First-principles data

crystal	method	remark	conduction band offset ΔE_c (positive if lower in LaInO3) [eV]
LaInO3–BiYO3 heterointerface (substrate: BiYO3(001))	a dielectric-dependent hybrid+SOC	this method failed a lab check: barrier for electrons	-0.151